Calculated properties

Si in Fd-3m, #227, Si-site N impurity at the 30-degree Shockley partial dislocation, Burgers vector 1/6⟨112⟩, line along ⟨110⟩, glide plane (111), core structure: glide set, with its core atoms paired along the line, one defect per 15.4 Å of line by HSE06 on r²SCAN geometries (remark: the same calculation in r2SCAN missed its lab check) -> binding energy to the dislocation (positive if they attract, charge 0) 1.27 eV, binding energy to the dislocation (positive if they attract, charge +1) 1.15 eV
initially bare AlN(10-10), after adsorbing 2.2 HF per nm², 0.93 nm² cell by r²SCAN+rVV10 (remark: from a provisional projection) -> mean ICOHP of the intact back bonds to N before the modification (surface Al bonded to 1 F of the added atoms) -6.41 eV, mean ICOHP of the intact back bonds to N after the modification (surface Al bonded to 1 F of the added atoms) -5.47 eV
single F-for-O substitution in amorphous-phase InGaZnO4, at an O site originally bonded to Ga at 1.82 Å, In at 2.10 Å, In at 2.11 Å by HSE06 (relaxed in HSE06) (remark: a learned potential made the glass; not checked against measurements; one site in one model) -> reaction energy of filling the O vacancy (negative if favourable) (from ½F2, charge 0 when empty and +1 when filled, Fermi level at the conduction band minimum) -4.65 eV, reaction energy of filling the O vacancy (negative if favourable) (from ½F2, charge +2 when empty and +1 when filled, Fermi level at the conduction band minimum) -5.01 eV
bixbyite Y2O3, (Va_Y + N_O) complex, in its lowest form at each charge by DD-r²SCAN (remark: the supercell may bias an open shell's anisotropy; not checked against measurements) -> lowest principal value of the elastic dipole (positive if it expands the crystal) (charge 0) -4.1 eV, middle principal value of the elastic dipole (positive if it expands the crystal) (charge 0) 7.4 eV, highest principal value of the elastic dipole (positive if it expands the crystal) (charge 0) 8.8 eV